HISS run on regular Al-Sn bond near the interface of amorphous Al2O3 on SnO(001), 0.7 Å into the SnO from interface 1, total charge 0, reaction: Al-Sn + HF → Al-F + H-Sn (remark: one path at one site in one model; may include a change elsewhere in the stack; more than one step, with one saddle converged; the end differs between HSE06 and r2SCAN; not checked against measurements) finished: reverse barrier = 2.07 eV
HSE run on regular interfacial Si-N bond at polar 4H-SiC faces covered by nitrided SiO2, 0.3 Å into the amorphous SiO2 from interface 1, the Si face, (0001), of 4H-SiC against nitrided SiO2, total charge 0, reaction: Si-N + HF → Si-F + H-N (remark: one path at one site in one model; an end point may not be fully relaxed; more than one step, with one saddle converged; not checked against measurements) finished: reverse barrier = 0.84 eV
HSE06-D3(BJ)//r2SCAN+rVV10 run on Ge(111) with a monolayer of H (one on each outermost Ge atom), etch step (*Ge)Ge(OH)3 + HF(g) → *GeH + GeF(OH)3(g) (HF breaking the last Ge-Ge back bond; once the site has reacted with 2 H2O), periodic slab with a lateral area of 1.25 nm² (remark: r2SCAN+rVV10 missed its lab check on barriers; may include the relief of strain in an etched pit) finished: reverse barrier (from the adsorbed products) = 2.25 eV
HSE run on SiO2 on Si(110), Si dangling bond (backed by three Si, a centre of the Pb family) near the interface, 0.9 Å into the Si from interface 1, total charge 0, reaction: Si• + NH3 → Si-NH2 + H (remark: one path at one site in one model; the bonds that change differ from those named; the released atom ends up bonded, not free; the products have a lower arrangement; not checked against measurements) finished: reverse barrier = 0.28 eV
HSE06-D3(BJ)//r2SCAN+rVV10 run on OH-covered a-InGaZnO4 with 6.9 OH nm⁻², reaction O-H* + Ta(NMe2)5 → O-Ta(NMe2)4* + HNMe2 (first ligand exchange), 1.16 nm² slab cell (remark: r2SCAN+rVV10 missed its lab check on barriers; a barrierless path may exist; crowded by its periodic images; one patch of a glass that a learned potential made; other bonds change too; the saddle may be that of another motion) finished: reverse barrier (from the adsorbed products) = 1.52 eV
HISS run on a regular As-As bond near the interface of Al2O3 on As-terminated GaAs(001), 1.0 Å into the GaAs from interface 1, the upper As-terminated (001) face of GaAs against Al2O3, total charge 0, reaction: As-As + NH3 → As-NH2 + H-As (remark: one path at one site in one model; the products have a lower arrangement; not checked against measurements) finished: reverse barrier = 0.11 eV, reaction energy (final less initial state) = 2.22 eV
RPBE//r2SCAN+rVV10 run on chlorinated rutile TiO2(110) (2.6 terminal Cl/nm², 2.6 bridging Cl/nm²), etch step *TiCl + HF(g) → *TiCl-F + H (on 1 O) (HF splitting its H-F bond), lateral cell area of 1.15 nm² (remark: not checked against measurements; a barrierless path may exist; a higher saddle may lie on the way; includes the strain of a crowded layer; other bonds change too; sensitive to the slab's thickness; the product isn't quite the equation's; the saddle covers only a later part of the step; the saddle covers only part of the step; the saddle may be that of another motion) finished: reverse barrier = 0.47 eV
ωB97M-V//r2SCAN+rVV10 run on OH-covered a-Ta2O5 with 4.7 OH nm⁻², reaction O-H* + TaCl5 → O-TaCl4* + HCl (first ligand exchange), 1.27 nm² slab cell (remark: r2SCAN+rVV10 missed its lab check on barriers; one patch of a glass that a learned potential made; other bonds change too) finished: reverse barrier (largest rise from a minimum to a saddle) = 0.10 eV
rev-vdW-DF2//r2SCAN+rVV10 run on Si0.5Ge0.5(100)-2×1 with one Cl saturating the dangling bond of each dimer atom, etch step (*Ge)SiCl3 + *Ge-Cl → *Ge + *Ge + SiCl4(g) (SiCl4 leaving, with a neighbour's Cl; once the site has reacted with 2 Cl2), at the Si that starts bonded to Cl at 2.07, Cl at 2.07, Cl at 2.08, Cl at 2.68 and Ge at 2.55 Å, whose 2.55 Å bond breaks, 1.22 nm² cell (remark: r2SCAN+rVV10 missed its lab check on barriers; includes the strain of a crowded layer; may include the relief of strain in an etched pit; one random arrangement of the alloy) finished: reverse barrier (from the adsorbed products) = 2.13 eV
r²SCAN run on a Si dangling bond (backed by two Si and one O) near the interface of HfSiO4 on Si(001), 0.7 Å into the Si from interface 1, the upper (001) face of Si against HfSiO4, total charge 0, reaction: Si-H → H in one of that atom's back bonds (remark: one path at one site in one model; the end is hardly a minimum; the same calculation in HSE06 missed its lab check) finished: reverse barrier = 0.00 eV, reaction energy (final less initial state) = 1.94 eV
rev-vdW-DF2//r2SCAN+rVV10 run on clean Pt(111), reaction MoOCl4 → MoOCl3* + Cl* (dissociative adsorption), 1.07 nm² slab cell (remark: r2SCAN+rVV10 missed its lab check on barriers; a barrierless path may exist; a higher saddle may lie on the way; its electronic state is in doubt; the path was followed in a higher electronic state; the saddle covers only a later part of the step; the saddle covers only part of the step) finished: reverse barrier = 0.20 eV
r2SCAN+rVV10 run on an O vacancy near the interface of orthorhombic HfO2(100) on amorphous SiO2, 1.8 Å into the orthorhombic HfO2 from interface 1, total charge 0, reaction: the O vacancy + H2 → 2 H on its cations (remark: one path at one site in one model; an end point may not be fully relaxed; more than one step, with one saddle converged; the path dips below its end; not checked against measurements) finished: reverse barrier = 1.55 eV
HSE run on an O vacancy near the interface of HfO2 on Si(001), 2.7 Å into the amorphous HfO2 from interface 1, the upper (001) face of Si against HfO2, total charge 0, reaction: the O vacancy + H2 → 2 H on its cations (remark: one path at one site in one model; the H2 is bound to the site; a doubtful saddle; no saddle lies above both ends; not checked against measurements) finished: reverse barrier = 2.06 eV
rev-vdW-DF2//r2SCAN+rVV10 run on OH-covered a-HfO2 with 6.7 OH nm⁻², reaction O-AlMe2* + H2O → O-AlMe(OH)* + CH4 (co-reactant's ligand exchange; following O-H* + AlMe3 → O-AlMe2* + CH4; the grafted Al is bonded to one O and one OH of the surface), 1.19 nm² slab cell (remark: r2SCAN+rVV10 missed its lab check on barriers; a higher saddle may lie on the way; one patch of a glass that a learned potential made; other bonds change too; the barrier may be largely the molecule's release from another site) finished: reverse barrier (from the adsorbed products) = 1.25 eV
r2SCAN+rVV10 run on bare α-Al2O3(0001), ligand transfer O* + COCl2 → O-COCl* + Cl*, which hands Cl to a top Al atom (originally bonded to 3 O), 1.37 nm² cell (remark: not checked against measurements; includes a rearrangement of the surface; the barrier may be largely the molecule's release from another site) finished: reverse barrier = 2.15 eV
HSE06-D3(BJ)//r2SCAN+rVV10 run on otherwise clean GaAs(110), reaction C(CH3)3* → H* + CH2C(CH3)2(g) (β-hydride elimination; the group's β H atom goes to the Ga atom that bore the alkyl) at two bonded surface atoms (Ga-C(CH3)3 and bare As), 1.35 nm² cell (remark: not checked against measurements; a higher saddle may lie on the way; a lower path may exist; the saddle covers only a later part of the step; the saddle covers only part of the step; the surface rearranged as it relaxed) finished: reverse barrier (from the adsorbed products) = 0.63 eV